Crystal  System  Method  Remark  Transition-state interatomic distance of the W–F bond broken in the reaction [Å]  Minimum possible magnitude of the imaginary frequency at the saddle point [1/cm]
Ru(0001) with O adatoms occupying one in four hcp hollows in a (2×2) array  reaction WF6 → WF5* + F* (dissociative adsorption), 1.01 nm² cell  r2SCAN+rVV10  the saddle covers only part of the step  4.15  61
uncovered Mo(110) surface  reaction WF6 → WF5* + F* (dissociative adsorption), 1.12 nm² cell  r2SCAN+rVV10  other bonds change too; the saddle covers only a later part of the step  2.35  70